* SrPbBa2O4 (Cmmm): HSE06 mean bond length at the Pb site for 6-fold coordination 2.726 Å
* Cd2Pb2SnS5 (Cm): r²SCAN mean bond length at the Pb site for 6-fold coordination 2.949 Å, mean bond length at the Sn site for 6-fold coordination 2.927 Å
* PbSn3In2Fe6 (Imm2): r²SCAN (remark: not the ground state) mean bond length at the Pb site for 6-fold coordination 2.765 Å
* Cd8PbSnSe2Te8 (Cmmm): PBEsol mean bond length at the Pb site for 6-fold coordination 3.038 Å